Relaxed structures from a DFT study of N2 adsorbed on bare Cu(100)

They can include metastable forms and reference structures, such as a clean host or a free molecule. Learned potentials proposed many of the starting structures, and made any amorphous part.

A slab (Cu64N2), relaxed in r2SCAN+rVV10 with the first 32 atoms held:
66
Lattice="10.07 0 0 0 10.07 0 0 0 22" pbc="T T F"
Cu 1.259 1.259 5
Cu 3.776 1.259 5
Cu 6.294 1.259 5
Cu 8.811 1.259 5
Cu 1.259 3.776 5
Cu 3.776 3.776 5
Cu 6.294 3.776 5
Cu 8.811 3.776 5
Cu 1.259 6.294 5
Cu 3.776 6.294 5
Cu 6.294 6.294 5
Cu 8.811 6.294 5
Cu 1.259 8.811 5
Cu 3.776 8.811 5
Cu 6.294 8.811 5
Cu 8.811 8.811 5
Cu 0 0 6.78
Cu 2.518 0 6.78
Cu 5.035 0 6.78
Cu 7.553 0 6.78
Cu 0 2.518 6.78
Cu 2.518 2.518 6.78
Cu 5.035 2.518 6.78
Cu 7.553 2.518 6.78
Cu 0 5.035 6.78
Cu 2.518 5.035 6.78
Cu 5.035 5.035 6.78
Cu 7.553 5.035 6.78
Cu 0 7.553 6.78
Cu 2.518 7.553 6.78
Cu 5.035 7.553 6.78
Cu 7.553 7.553 6.78
Cu 1.256 1.262 8.572
Cu 3.772 1.259 8.567
Cu 6.298 1.259 8.567
Cu 8.814 1.262 8.572
Cu 1.256 3.774 8.573
Cu 3.772 3.777 8.567
Cu 6.298 3.777 8.567
Cu 8.814 3.774 8.573
Cu 1.259 6.29 8.567
Cu 3.791 6.308 8.598
Cu 6.28 6.308 8.598
Cu 8.811 6.29 8.567
Cu 1.259 8.816 8.567
Cu 3.791 8.797 8.598
Cu 6.28 8.797 8.598
Cu 8.811 8.816 8.567
Cu 2.516 0.002 10.301
Cu 5.035 0.038 10.3
Cu 7.554 0.002 10.301
Cu 0 2.518 10.314
Cu 2.52 2.518 10.307
Cu 5.035 2.518 10.305
Cu 7.55 2.518 10.307
Cu 0 5.038 10.307
Cu 2.517 5.034 10.301
Cu 5.035 4.999 10.301
Cu 7.554 5.034 10.301
Cu 0 7.553 10.304
Cu 2.481 7.553 10.301
Cu 7.589 7.553 10.301
Cu 0 10.068 10.307
Cu 5.035 7.553 10.451
N 5.035 7.562 12.41
N 5.034 7.568 13.511

A slab (Cu64N2), relaxed in r2SCAN+rVV10 with the first 32 atoms held:
66
Lattice="10.07 0 0 0 10.07 0 0 0 22" pbc="T T F"
Cu 1.259 1.259 5
Cu 3.776 1.259 5
Cu 6.294 1.259 5
Cu 8.811 1.259 5
Cu 1.259 3.776 5
Cu 3.776 3.776 5
Cu 6.294 3.776 5
Cu 8.811 3.776 5
Cu 1.259 6.294 5
Cu 3.776 6.294 5
Cu 6.294 6.294 5
Cu 8.811 6.294 5
Cu 1.259 8.811 5
Cu 3.776 8.811 5
Cu 6.294 8.811 5
Cu 8.811 8.811 5
Cu 0 0 6.78
Cu 2.518 0 6.78
Cu 5.035 0 6.78
Cu 7.553 0 6.78
Cu 0 2.518 6.78
Cu 2.518 2.518 6.78
Cu 5.035 2.518 6.78
Cu 7.553 2.518 6.78
Cu 0 5.035 6.78
Cu 2.518 5.035 6.78
Cu 5.035 5.035 6.78
Cu 7.553 5.035 6.78
Cu 0 7.553 6.78
Cu 2.518 7.553 6.78
Cu 5.035 7.553 6.78
Cu 7.553 7.553 6.78
Cu 1.258 1.26 8.576
Cu 3.775 1.26 8.574
Cu 6.295 1.26 8.574
Cu 8.812 1.26 8.576
Cu 1.258 3.776 8.576
Cu 3.776 3.776 8.575
Cu 6.295 3.776 8.574
Cu 8.812 3.776 8.576
Cu 1.259 6.293 8.574
Cu 3.779 6.297 8.582
Cu 6.291 6.296 8.58
Cu 8.812 6.293 8.574
Cu 1.259 8.813 8.575
Cu 3.779 8.809 8.582
Cu 6.291 8.809 8.581
Cu 8.812 8.813 8.574
Cu 0 0 10.312
Cu 2.518 0.001 10.311
Cu 5.036 0.008 10.309
Cu 7.553 0 10.31
Cu 0 2.518 10.314
Cu 2.518 2.518 10.313
Cu 5.035 2.518 10.312
Cu 7.552 2.518 10.313
Cu 0 5.036 10.312
Cu 2.517 5.035 10.311
Cu 5.036 5.028 10.309
Cu 7.553 5.035 10.31
Cu 0 7.553 10.312
Cu 2.51 7.553 10.309
Cu 5.036 7.553 10.337
Cu 7.561 7.553 10.306
N 5.281 7.574 13.155
N 6.049 7.646 13.931

A slab (Cu64N2), relaxed in r2SCAN+rVV10 with the first 32 atoms held:
66
Lattice="10.07 0 0 0 10.07 0 0 0 22" pbc="T T F"
Cu 1.259 1.259 5
Cu 3.776 1.259 5
Cu 6.294 1.259 5
Cu 8.811 1.259 5
Cu 1.259 3.776 5
Cu 3.776 3.776 5
Cu 6.294 3.776 5
Cu 8.811 3.776 5
Cu 1.259 6.294 5
Cu 3.776 6.294 5
Cu 6.294 6.294 5
Cu 8.811 6.294 5
Cu 1.259 8.811 5
Cu 3.776 8.811 5
Cu 6.294 8.811 5
Cu 8.811 8.811 5
Cu 0 0 6.78
Cu 2.518 0 6.78
Cu 5.035 0 6.78
Cu 7.553 0 6.78
Cu 0 2.518 6.78
Cu 2.518 2.518 6.78
Cu 5.035 2.518 6.78
Cu 7.553 2.518 6.78
Cu 0 5.035 6.78
Cu 2.518 5.035 6.78
Cu 5.035 5.035 6.78
Cu 7.553 5.035 6.78
Cu 0 7.553 6.78
Cu 2.518 7.553 6.78
Cu 5.035 7.553 6.78
Cu 7.553 7.553 6.78
Cu 1.26 1.26 8.576
Cu 3.776 1.26 8.576
Cu 6.293 1.259 8.575
Cu 8.812 1.259 8.576
Cu 1.26 3.776 8.576
Cu 3.776 3.776 8.576
Cu 6.293 3.776 8.575
Cu 8.812 3.776 8.575
Cu 1.259 6.293 8.575
Cu 3.776 6.293 8.575
Cu 6.295 6.295 8.579
Cu 8.81 6.296 8.579
Cu 1.259 8.812 8.576
Cu 3.776 8.813 8.575
Cu 6.296 8.81 8.579
Cu 8.81 8.81 8.58
Cu 0.001 0.001 10.312
Cu 2.518 0 10.313
Cu 5.035 0 10.312
Cu 7.552 0.005 10.312
Cu 0 2.518 10.313
Cu 2.518 2.518 10.314
Cu 5.036 2.518 10.313
Cu 7.553 2.518 10.313
Cu 0 5.035 10.312
Cu 2.518 5.036 10.313
Cu 5.035 5.035 10.311
Cu 7.553 5.03 10.309
Cu 0.005 7.552 10.311
Cu 2.518 7.553 10.313
Cu 5.03 7.553 10.309
Cu 7.552 7.552 10.326
N 7.37 7.394 13.289
N 6.715 6.86 13.984

A slab (Cu64N2), relaxed in rev-vdW-DF2 with the first 32 atoms held:
66
Lattice="10.204 0 0 0 10.204 0 0 0 22.2926" pbc="T T F"
Cu 1.276 1.276 5.067
Cu 3.826 1.276 5.067
Cu 6.378 1.276 5.067
Cu 8.928 1.276 5.067
Cu 1.276 3.826 5.067
Cu 3.826 3.826 5.067
Cu 6.378 3.826 5.067
Cu 8.928 3.826 5.067
Cu 1.276 6.378 5.067
Cu 3.826 6.378 5.067
Cu 6.378 6.378 5.067
Cu 8.928 6.378 5.067
Cu 1.276 8.928 5.067
Cu 3.826 8.928 5.067
Cu 6.378 8.928 5.067
Cu 8.928 8.928 5.067
Cu 0 0 6.87
Cu 2.551 0 6.87
Cu 5.102 0 6.87
Cu 7.653 0 6.87
Cu 0 2.551 6.87
Cu 2.551 2.551 6.87
Cu 5.102 2.551 6.87
Cu 7.653 2.551 6.87
Cu 0 5.102 6.87
Cu 2.551 5.102 6.87
Cu 5.102 5.102 6.87
Cu 7.653 5.102 6.87
Cu 0 7.653 6.87
Cu 2.551 7.653 6.87
Cu 5.102 7.653 6.87
Cu 7.653 7.653 6.87
Cu 1.291 1.291 8.709
Cu 3.812 1.291 8.708
Cu 6.378 1.271 8.675
Cu 8.929 1.271 8.676
Cu 1.291 3.812 8.708
Cu 3.812 3.812 8.708
Cu 6.378 3.831 8.676
Cu 8.929 3.831 8.676
Cu 1.271 6.378 8.675
Cu 3.831 6.378 8.676
Cu 6.381 6.38 8.682
Cu 8.926 6.38 8.682
Cu 1.271 8.929 8.676
Cu 3.831 8.929 8.676
Cu 6.38 8.926 8.682
Cu 8.926 8.926 8.682
Cu 0 0 10.435
Cu 5.103 -0.001 10.435
Cu 7.653 0.003 10.441
Cu 5.141 2.551 10.43
Cu 7.654 2.551 10.437
Cu 10.167 2.551 10.432
Cu -0.001 5.103 10.435
Cu 2.551 5.141 10.43
Cu 5.104 5.103 10.434
Cu 7.653 5.1 10.441
Cu 0.003 7.653 10.441
Cu 2.551 7.654 10.437
Cu 5.1 7.653 10.441
Cu 7.653 7.653 10.447
Cu 2.551 10.167 10.432
Cu 2.552 2.551 10.585
N 2.569 2.568 12.565
N 2.586 2.584 13.674

A slab (Cu64N2), relaxed in vdW-DF2 with the first 32 atoms held:
66
Lattice="10.6168 0 0 0 10.6168 0 0 0 23.1946" pbc="T T F"
Cu 1.327 1.327 5.271
Cu 3.981 1.327 5.271
Cu 6.636 1.327 5.271
Cu 9.289 1.327 5.271
Cu 1.327 3.981 5.271
Cu 3.981 3.981 5.271
Cu 6.636 3.981 5.271
Cu 9.289 3.981 5.271
Cu 1.327 6.636 5.271
Cu 3.981 6.636 5.271
Cu 6.636 6.636 5.271
Cu 9.289 6.636 5.271
Cu 1.327 9.289 5.271
Cu 3.981 9.289 5.271
Cu 6.636 9.289 5.271
Cu 9.289 9.289 5.271
Cu 0 0 7.148
Cu 2.655 0 7.148
Cu 5.308 0 7.148
Cu 7.963 0 7.148
Cu 0 2.655 7.148
Cu 2.655 2.655 7.148
Cu 5.308 2.655 7.148
Cu 7.963 2.655 7.148
Cu 0 5.308 7.148
Cu 2.655 5.308 7.148
Cu 5.308 5.308 7.148
Cu 7.963 5.308 7.148
Cu 0 7.963 7.148
Cu 2.655 7.963 7.148
Cu 5.308 7.963 7.148
Cu 7.963 7.963 7.148
Cu 1.327 1.327 9.034
Cu 3.981 1.327 9.034
Cu 6.637 1.326 9.032
Cu 9.29 1.327 9.034
Cu 1.327 3.981 9.034
Cu 3.982 3.982 9.033
Cu 6.637 3.982 9.033
Cu 9.29 3.982 9.034
Cu 1.326 6.637 9.032
Cu 3.982 6.637 9.033
Cu 6.636 6.636 9.033
Cu 9.29 6.636 9.034
Cu 1.327 9.29 9.034
Cu 3.982 9.29 9.034
Cu 6.636 9.29 9.034
Cu 9.29 9.29 9.034
Cu 0 0 10.855
Cu 5.309 0.001 10.855
Cu 7.963 0 10.855
Cu 2.655 2.655 10.853
Cu 5.311 2.654 10.85
Cu 7.963 2.654 10.856
Cu 10.616 2.655 10.854
Cu 0.001 5.309 10.855
Cu 2.654 5.311 10.85
Cu 5.309 5.309 10.854
Cu 7.963 5.309 10.855
Cu 0 7.963 10.855
Cu 2.654 7.963 10.856
Cu 5.309 7.963 10.855
Cu 7.963 7.963 10.855
Cu 2.655 10.616 10.854
N 2.949 2.948 14.244
N 3.631 3.625 14.78

A slab (Cu64N2), relaxed in RPBE with the first 32 atoms held:
66
Lattice="10.3882 0 0 0 10.3882 0 0 0 22.6952" pbc="T T F"
Cu 1.299 1.299 5.158
Cu 3.895 1.299 5.158
Cu 6.493 1.299 5.158
Cu 9.089 1.299 5.158
Cu 1.299 3.895 5.158
Cu 3.895 3.895 5.158
Cu 6.493 3.895 5.158
Cu 9.089 3.895 5.158
Cu 1.299 6.493 5.158
Cu 3.895 6.493 5.158
Cu 6.493 6.493 5.158
Cu 9.089 6.493 5.158
Cu 1.299 9.089 5.158
Cu 3.895 9.089 5.158
Cu 6.493 9.089 5.158
Cu 9.089 9.089 5.158
Cu 0 0 6.994
Cu 2.598 0 6.994
Cu 5.194 0 6.994
Cu 7.792 0 6.994
Cu 0 2.598 6.994
Cu 2.598 2.598 6.994
Cu 5.194 2.598 6.994
Cu 7.792 2.598 6.994
Cu 0 5.194 6.994
Cu 2.598 5.194 6.994
Cu 5.194 5.194 6.994
Cu 7.792 5.194 6.994
Cu 0 7.792 6.994
Cu 2.598 7.792 6.994
Cu 5.194 7.792 6.994
Cu 7.792 7.792 6.994
Cu 6.493 1.294 8.83
Cu 9.09 1.294 8.831
Cu 6.493 3.901 8.831
Cu 9.09 3.901 8.831
Cu 1.294 6.493 8.83
Cu 3.901 6.493 8.831
Cu 6.496 6.496 8.837
Cu 9.087 6.496 8.838
Cu 1.294 9.09 8.831
Cu 3.901 9.09 8.831
Cu 6.496 9.087 8.838
Cu 9.087 9.087 8.838
Cu 1.316 1.316 8.866
Cu 3.879 1.316 8.866
Cu 1.316 3.879 8.866
Cu 3.879 3.879 8.867
Cu -0.001 -0.001 10.61
Cu 5.196 -0.001 10.61
Cu 7.791 0.003 10.616
Cu 5.234 2.597 10.605
Cu 7.792 2.597 10.611
Cu 10.35 2.597 10.606
Cu -0.001 5.196 10.61
Cu 2.597 5.234 10.605
Cu 5.196 5.195 10.61
Cu 7.791 5.192 10.616
Cu 0.003 7.791 10.616
Cu 2.597 7.792 10.611
Cu 5.192 7.791 10.616
Cu 7.791 7.791 10.623
Cu 2.597 10.35 10.606
Cu 2.598 2.598 10.783
N 2.6 2.6 12.853
N 2.607 2.606 13.966
